| Compound | Symmetry | Method | Remark | Energy relative to the ordered P21/m structure [meV/atom] |
|---|---|---|---|---|
| CdSnSTe | R3m | AM05 | doubtful: it includes the strain energy of another functional's geometry | 0.412 |